DFT results

A (001)-oriented surface of Co₃P (P4/nmm, No. 129) was studied in DFT (r2SCAN), where its surface energy equals 1.69 J/m².